When Ni$_2$Co$_4$ScLaC$_2$ (I4/mmm) is calculated with PBEsol, the bulk modulus B is 200 GPa.